## BiSc₂Se in P-6m2, no. 187
r2SCAN+rVV10, from the optical spectrum results
intraband plasma energy ħω_p: 3.09 eV

## wurtzite-stannite Ag₂HgS₄Sn
r2SCAN+rVV10 results
lowest optical phonon frequency at Γ: 18 cm⁻¹
highest phonon frequency at Γ with the non-analytical term correction: 360 cm⁻¹
highest principal value of the static permittivity tensor ε(0): 17.4

## NPtTi₃ in Cmcm, no. 63
r²SCAN results
heat of formation: -1.32 eV/atom

## indium gallium zinc oxide in R3m, no. 160, temperature: 300, grain: 20
Boltzmann equation in the hybrid HSE06 results
average κ_L at 300 K (HSE06, BTE): 22.63 W/(m K)
smallest principal value of the HSE06 BTE lattice thermal conductivity tensor at 300 K: 17.58 W/(m K)
ratio of largest to smallest principal lattice thermal conductivity at 300 K from the phonon Boltzmann equation at the HSE06 level: 1.43
average phonon broadening relative to mode frequency at 300 K from the BTE with the HSE06 hybrid functional: 1.44 %
coherence fraction κ_C/κ_L at 300 K (HSE06, BTE): 1.13 %
average lattice thermal conductivity at 300 K for a grain size of 20 nm (HSE06): 5.65 W/(m K)

## AlMg₂N₄Sb in Pmn2₁, no. 31, (230) surface
r²SCAN results
surface energy γ: 1.60 J/m^2

## Na2SnS3 in Cmc21, (100) surface
r²SCAN results
surface energy γ: 0.21 J/m^2

## As₃SeZr₂ in P4mm, no. 99
r²SCAN results
resistivity ρ at 300 K: 21.0 micro-ohm cm

## Ba₄O₉Pt₃ in P1, no. 1
HSE06, with r2SCAN's spin-orbit correction results
theoretical photodiode E_g: 3.30 eV